crystal; symmetry; case; functional; remark; result
rock-salt InSb; Fm-3m; -; PBEsol; -; "density of states within about 0.2 eV of the Fermi level 0.644 states/eV per atom; mean Fermi velocity 9.772 10⁵ m/s"
GaSbSTe2; Pm; -; PBEsol; doubtful; density of states within about 0.2 eV of the Fermi level 0.129 states/eV per atom
HfZrCN; R3m; -0.75% biaxial strain in the (0001) plane; LDA; -; "density of states within about 0.2 eV of the Fermi level 0.240 states/eV per atom; mean Fermi velocity 8.518 10⁵ m/s"
Sn2P; #141; +2.25% biaxial strain in (001), no Poisson relaxation; PBEsol; -; "density of states within about 0.2 eV of the Fermi level 0.399 states/eV per atom; energy relative to the unstrained cell 9.902 meV/atom; mean in-plane stress, positive in tension 3.190 GPa"
In2AuGaP4; #25; +2.4% biaxial strain in (100), no Poisson relaxation; LDA; -; density of states within about 0.2 eV of the Fermi level 0.393 states/eV per atom
Cd3Zn5; Pmm2; at 9 GPa; PBEsol; -; density of states within about 0.2 eV of the Fermi level 0.232 states/eV per atom
hcp Mg; P63/mmc; +0.75% uniaxial strain along [11-20]; PBE; -; density of states within about 0.2 eV of the Fermi level 0.426 states/eV per atom
CdSnPCl; P3m1; -; LDA; -; density of states within about 0.2 eV of the Fermi level 0.193 states/eV per atom
CrSeTe; P3m1; -; PBEsol; -; "density of states within about 0.2 eV of the Fermi level 0.520 states/eV per atom; mean Fermi velocity 4.373 10⁵ m/s; spin polarisation near the Fermi level 55.40 %; largest spin moment on one atom 2.460 μB"
CdGe2SiTe5; #156; -2.4% isotropic strain within the (0001) plane; rev-vdW-DF2; -; "density of states within about 0.2 eV of the Fermi level 0.543 states/eV per atom; mean in-plane stress, positive in tension -1.136 GPa"
HfWSe5; #107; -; PBEsol; -; density of states within about 0.2 eV of the Fermi level 0.589 states/eV per atom
SiC; #194; -; PBE; -; "density of states within about 0.2 eV of the Fermi level 0.122 states/eV per atom; energy relative to the wurtzite structure 781.2 meV/atom"
W2MoCrN4; P-3m1; -; AM05; doubtful: the average over energy may be far from the value at the Fermi level itself, and can even change the other way; density of states within about 0.2 eV of the Fermi level 0.479 states/eV per atom
Pt3Al; I4/mcm; -; PBEsol; -; "density of states within about 0.2 eV of the Fermi level 0.491 states/eV per atom; energy relative to the P4/mbm structure 1.61 meV/atom"
PtNiSi2; Pmc21; -; PBEsol; -; density of states within about 0.2 eV of the Fermi level 0.232 states/eV per atom
AgIn; Pm-3m; -; PBE; -; "density of states within about 0.2 eV of the Fermi level 0.406 states/eV per atom; mean Fermi velocity 11.78 10⁵ m/s; elastic constant C11 48.12 GPa; elastic constant C12 60.18 GPa; elastic constant C44 0.15 GPa"
Hg2PI; R3m; -; PBE; -; density of states within about 0.2 eV of the Fermi level 0.053 states/eV per atom
ScVPSb; P63mc; +2.25% shear strain between [0001] and [11-20]; revPBE; doubtful; density of states within about 0.2 eV of the Fermi level 0.332 states/eV per atom
ThAu2Ge2; #129; -; PBEsol; doubtful; density of states within about 0.2 eV of the Fermi level 0.327 states/eV per atom
Mn6Cd2CN; #123; -; LDA; -; "density of states within about 0.2 eV of the Fermi level 1.085 states/eV per atom; spin polarisation near the Fermi level -6.53 %; largest spin moment on one atom 2.418 μB"
TiRu3Al6; #38; at p = 10 GPa; MS2; -; density of states within about 0.2 eV of the Fermi level 0.349 states/eV per atom
InGa2PBi2; #119; +1.5% isotropic strain within the (001) plane; PBEsol; -; "density of states within about 0.2 eV of the Fermi level 0.155 states/eV per atom; energy relative to the unstrained cell 2.361 meV/atom; mean in-plane stress, positive in tension 0.908 GPa"
La2Sb; #139; -; PBE; -; density of states within about 0.2 eV of the Fermi level 1.368 states/eV per atom
V2CO; #166; -; LAK; -; "density of states within about 0.2 eV of the Fermi level 0.462 states/eV per atom; mean Fermi velocity 4.279 10⁵ m/s"